Simulation summary

| Crystal | Symmetry | System | Method | Calculated energy band gap [eV] |
|---|---|---|---|---|
| K2NaP | #216 | - | HSEsol | 1.52 |
| FrCsTiCl6 | #216 | - | HSE06 | 3.63 |
| HfZrS3Te | Cm | -1.5% biaxial strain in the (100) plane | rVV10 | 0.00 |
| PbTa2O6 (lead metatantalate) | #123 | under uniaxial strain of +1.5% in the [001] direction | PBEsol | 2.07 |
| Y2Pt6B | Fm-3m | on the lattice of Y2Ni6B | HSEsol | 0.00 |
| SnSi3 | P3m1 | -1% uniaxial strain along [0001] | r2SCAN | 0.17 |
| TiMo3Si2C6 | #156 | under uniaxial strain of -1.5% in the [0001] direction | r2SCAN | 0.00 |
| CaIn2Bi | #12 | - | SOGGA | 0.00 |